Computed values

| Crystal | Symmetry | Functional | Sommerfeld coefficient [mJ/(mol K²)] |
|---|---|---|---|
| trigonal In3O | P-3m1 | PBEsol with the coupling to phonons | 7.47 |